DFT results

We ran optB88-vdW//rev-vdW-DF2 on the reaction Zn(C2H5)2F* + RuOF3* → RuO(C2H5)F3* + Zn(C2H5)F* on Ru(0001) (remark: this method puts whole depositions too far uphill) and found that its surface reaction energy ΔE, each adsorbate in its own cell is -0.40 eV. We ran PBEsol on HfO<sub>2</sub>:Al (Pca2₁, 6.25% cation-site substitution, 1.56% of O sites vacant for charge balance) ((001) thin film under +2% biaxial strain, one quasirandom Hf<sub>30</sub>Al<sub>2</sub>O<sub>63</sub> supercell) (remark: not checked against measurements) and found that its mean static relative permittivity at constant strain is 25.9, its static dielectric constant normal to the film at fixed strain is 27.0, its ⟨ε<sub>∞</sub>⟩ is 5.01, its ε<sub>11</sub>^S (static, a = long axis) is 21.1, its κ along b (static, fixed strain) is 29.6 and its κ along the polar axis c (static, fixed strain) is 27.0.